Calculated properties

Crystal & System & Method & Remark & Quadrupole coupling eQVzz/h of ⁴³Ca [MHz] & Field-gradient asymmetry η & Net spin on the atom (in its Voronoi cell) [electrons] & Net s spin on the atom (in its PAW sphere) [electrons] & Net p spin on the atom (in its PAW sphere) [electrons] & Net d spin on the atom (in its PAW sphere) [electrons] \\
\hline
aluminium nitride (AlN) & Ca–Mg defect pair (Ca$_{Al}$–Mg$_{Al}$), charge +1, spin 3/2, about Cs symmetry, nucleus: Ca with 5 N at 2.20 to 2.75 Å, part of the defect, 2.2 Å from the atom with the most spin & HSE06 hybrid DFT & a state with opposed spins is lower; the ground state is unsure & 3.96 & 0.37 & 0.142 & 0.032 & 0.027 & 0.100 \\